- Na₂LiH₃I₂ClBr₃ (P1): PBEsol (remark: doubtful: the cell and its end members may not have kept one structure) ΔE_mix vs. Cm Li₃H₃I₂ClBr₃ and Cm Na₃H₃I₂ClBr₃ -0.015 meV atom⁻¹